AlCuCoRu [P4mm] by PBEsol+SOC -> electronic density of states near the Fermi level (within about 0.2 eV) 1.176 states/eV per atom, highest spin magnetic moment among all atomic sites 1.021 Bohr magnetons, magnitude of the largest atomic orbital magnetic moment 0.066 Bohr magnetons
Au3AgGe [C2/c], at the lattice parameters of AgAu3Sn by DFT (PBEsol) -> electronic density of states near the Fermi level (within about 0.2 eV) 0.303 states/eV per atom
Au2Fe3 [P4/mmm] by DFT (PBEsol) -> electronic density of states near the Fermi level (within about 0.2 eV) 0.998 states/eV per atom, spin polarization ratio near the Fermi energy -58.06 %, modulus of rigidity (Hill average) 53.22 GPa, Young's modulus (Voigt–Reuss–Hill average) 145.1 GPa, elastic constant C11 229.1 GPa, elastic constant C12 137.2 GPa
PtPdLa2Ge2N2 [P-4m2], [110] axis strained uniaxially by +1.6% by DFT (r2SCAN) -> electronic density of states near the Fermi level (within about 0.2 eV) 0.394 states/eV per atom, energy relative to the unstrained structure 1.203 meV atom⁻¹, uniaxial stress (+ tensile, − compressive) 1.381 GPa
Co2Pd3 [C2/m] by AM05 -> electronic density of states near the Fermi level (within about 0.2 eV) 1.076 states/eV per atom, spin polarization ratio near the Fermi energy -77.93 %, highest spin magnetic moment among all atomic sites 1.944 Bohr magnetons
VSe [P6_3/mmc], [1-100] axis strained uniaxially by +1.6% by DFT (LDA) (remark: not the ground state) -> electronic density of states near the Fermi level (within about 0.2 eV) 1.078 states/eV per atom, mean magnitude of the group velocity on the Fermi surface 2.228 10⁵ m/s, spin polarization ratio near the Fermi energy 63.01 %, highest spin magnetic moment among all atomic sites 2.763 Bohr magnetons
Bi2Lu2Cs2S [I4/mmm], under uniaxial strain of +2.4% in the [100] direction, other dimensions fixed by DFT (PBEsol) -> electronic density of states near the Fermi level (within about 0.2 eV) 0.294 states/eV per atom, energy relative to the unstrained structure 5.191 meV atom⁻¹, uniaxial stress (+ tensile, − compressive) 1.933 GPa
Zn4NiPt5 [P4/mmm] by vdW-DF-cx -> electronic density of states near the Fermi level (within about 0.2 eV) 0.544 states/eV per atom, spin polarization ratio near the Fermi energy -37.99 %, highest spin magnetic moment among all atomic sites 0.608 Bohr magnetons
Ti [Pm-3n] by PBEsol+SOC -> electronic density of states near the Fermi level (within about 0.2 eV) 2.425 states/eV per atom, highest spin magnetic moment among all atomic sites 0.278 Bohr magnetons, magnitude of the largest atomic orbital magnetic moment 0.004 Bohr magnetons
VHfSb [I4/mmm] by hybrid DFT (HSE06) -> electronic density of states near the Fermi level (within about 0.2 eV) 0.371 states/eV per atom
TiSi3NbC5 [P3m1], [0001] axis strained uniaxially by +1% by SCAN -> electronic density of states near the Fermi level (within about 0.2 eV) 0.286 states/eV per atom
SrAl6 [P4/mmm] by AM05 -> electronic density of states near the Fermi level (within about 0.2 eV) 0.335 states/eV per atom